{"compound": "K2Ce(NO3)6", "space_group": "P21/c, #14", "method": "r²SCAN", "hole effective mass along the b axis [mₑ]": 32}
{"compound": "KBC3F5", "space_group": "P21/c, #14", "method": "r²SCAN", "first-neighbor distance r(C–F) [Å]": 1.34, "shortest C–C distance [Å]": 1.37, "first-neighbor distance r(B–F) [Å]": 1.41, "first-neighbor distance r(K–F) [Å]": 2.60}